First-principles data

Zn3MgS2Se2 (R-3m, No. 166), with the lattice vectors of MgCd3S2Se2
functional: MACE-MPA-0 (machine-learned potential)
lowest optical phonon at the zone centre (negative if imaginary): -102.8 cm⁻¹

alpha-bismuth oxide, biaxial ε∥ = +0.8%, (001) plane
functional: GGA-PBEsol
lowest optical phonon at the zone centre (negative if imaginary): 41.15 cm⁻¹
mean electronic relative permittivity: 6.800
long-wavelength refractive index (mean over directions): 2.608
observed: unstrained Bi2O3 (monoclinic, P21/c): refractive index = 2.45 (at 589 nm, only one index listed)